Calculated properties

With r²SCAN, we obtain for half-Heusler BiNiTm a highest polar longitudinal frequency of 182 cm-1.
Calculations on rhombohedral CsF6Sb (R-3) with r²SCAN yield a rms displacement along one axis at 298 K (Cs) of 0.176 Å, a rms displacement along one axis at 298 K (Sb) of 0.158 Å and a rms displacement along one axis at 298 K (F) of 0.209 Å.
With r²SCAN, we obtain for orthorhombic Er2S4Zn (Pnma) a rms displacement along one axis at 298 K (Er) of 0.093 Å, a rms displacement along one axis at 298 K (Zn) of 0.110 Å and a rms displacement along one axis at 298 K (S) of 0.095 Å.
Calculations on holes in cubic CPrRh3 (Pm-3m) with r2SCAN+SOC (remark: The undoped crystal's own electrons and holes change the coefficient by 10 μV/K or more up to 10²¹ per cm³ at 300 K, up to 10²¹ at 600 K and up to 10²¹ at 900 K, and the second set's often at heavier doping and lower temperature too. Those values, of which some even have their sign reversed, hang on the overlap, and on giving electrons and holes the same relaxation time. r2SCAN can close a real gap. In the DFT code and without spin-orbit coupling, HSE06 gives these bands no gap) yield a Seebeck coefficient at 300 K (doping 1e+18 per cm³) of -6 μV/K, a Seebeck coefficient at 300 K (doping 1e+19 per cm³) of -6 μV/K, a Seebeck coefficient at 300 K (doping 1e+20 per cm³) of -6 μV/K and a Seebeck coefficient at 300 K (doping 1e+21 per cm³) of -4 μV/K.
Calculations on monoclinic BaMgO7P2 (P21/c) with r²SCAN yield a highest polar longitudinal frequency of 1226 cm-1.
Calculations on triclinic CuSO4·H2O (P-1) with r²SCAN (remark: without LO-TO splitting) yield a highest zone-center phonon frequency of 3454 cm⁻¹.
With r²SCAN, we obtain for hexagonal GaGeSr (P63/mmc) a resistivity at 300 K of 110.0 μΩ cm.
With r²SCAN, we obtain for monoclinic Lu15O24Y (C2) an electron Frohlich coupling of 1.68, an electron polaron binding of 121 meV, an electron polaron mass of 0.62 m_e, a hole Frohlich coupling of 4.40, a hole polaron binding of 329 meV and a hole polaron mass of 10 m_e.